Compound & System & Functional & Remark & Result \\
\hline
OH-terminated amorphous SiO$_2$ (4.1 OH nm⁻²) & band of the Si-O stretch of OH bonded to Si (mixed with the antisymmetric Si-O stretch of OH bonded to Si; bend of OH bonded to Si; the higher in wavenumber of 2 such; one mode per cell), supercell cross-section 1.5 nm² & rev-vdW-DF2 & such values missed their lab check in r2SCAN+rVV10; one small patch, and a learned potential made the glass & harmonic frequency 1044 cm-1 \\
hydroxylated monoclinic HfO2(-111), with 2.3 terminal OH and 2.3 bridging OH per nm² & band of the bend of OH bonded to two Hf (mixed with the antisymmetric Mo-O stretch of O bonded to Hf and Mo; the 3rd highest in wavenumber of 4 such; one mode per cell) at the reacting site before the step O-H* + O-MoO2Cl* → (O)2MoO2* + HCl (earlier: MoO2Cl2 binds at O-H and loses Cl as HCl), 1.3 nm² cell & DFT (PBEsol) & such values missed their lab check in r2SCAN+rVV10; other bonds also changed, which the equation doesn't show & harmonic frequency 948 cm-1 \\
bare Ru(0001) & band of the antisymmetric C-H stretch of CH3 bonded to three Ru (6 modes per cell) at the reacting site after the step AlMe2* → AlMe* + Me* (earlier: AlMe3 monomer dissociates at its bond to Me), 1.0 nm² cell & rev-vdW-DF2 & such values missed their lab check in r2SCAN+rVV10; one Me had left the Al atom beforehand, which the equation doesn't show; the product may have lower forms & intensity-weighted ⟨ν̃_harm⟩ 2755 cm-1 \\
NH$_2$/NH-terminated β-Si$_3$N$_4$(0001) (6.0 NH$_2$ nm⁻², 6.0 NH nm⁻²) & band of the Si-N stretch of NH2 bonded to Hf and Si (4 modes per cell) at the reacting site before the step N-HfCl(NH2)2* + NH3 → N-Hf(NH2)3* + HCl (earlier: HfCl4 binds at N-H and loses Cl as HCl, then NH3 replaces the grafted group's Cl with NH2, releasing HCl (twice)), supercell cross-section 1.5 nm² & rev-vdW-DF2 & such values missed their lab check in r2SCAN+rVV10; less sure, as it couples to atoms that were held & intensity-weighted ⟨ν̃_harm⟩ 783 cm-1 \\
otherwise H-covered Si(110) & band of the antisymmetric Si-H stretch of SiH3 bonded to Si (one mode per cell) at the reacting site after the step Si2H6(g) → Si2H5* + H* (at two bonded surface atoms (bare Si and bare Ge)), 1.3 nm² cell & rev-vdW-DF2 & the product may have lower forms & harmonic frequency 2156 cm-1 \\